Calculated properties

compound & system & method & remark & mass-weighted displacement ΔQ between the charge states (+3/+2) [amu^½ Å] & largest displacement of an atom between the charge states (+3/+2) [Å] \\
\hline
beta-Ga2O3 & tellurium dopant on an oxygen site, O site surrounded by 3 Ga atoms averaging 1.91 Å away, m_tot(q = +3) = 1 μB, m_tot(q = +2) = 0 μB & HISS & one charge is never the lowest (negative U) & 4.29 & 0.31 \\